Simulation summary

Calculations on an ordered monolayer of the sulfonic acid C18H38O3S (R-SO3H → RSO3* + H*, R = octadecyl, H* on a surface anion) on pristine (110) surface of rutile SnO₂ (4.66 molecules per square nanometre, with 2 in the computational cell) with BEEF-vdW on rev-vdW-DF2 geometries (remark: this kind of calculation missed its lab check; sensitive to the slab's thickness; such changes were mostly too negative; not every molecule is bonded to the surface) yield a change in work function on coating (the step in the vacuum level, with no band bending) of -1.14 eV.

With BEEF-vdW on rev-vdW-DF2 geometries, we obtain for an ordered monolayer of the phosphonic acid C10H6F17O3P (R-PO(OH)2 → RPO3* + H2, R = 1H,1H,2H,2H-perfluorodecyl) on bare (111)-oriented silver surface (2.78 molecules per square nanometre, with 1 in the computational cell) (remark: not checked against measurements) a reaction energy per molecule (from the uncoated surface and the gas, negative if favourable) of -0.44 eV and a work function of the uncoated surface of 4.65 eV.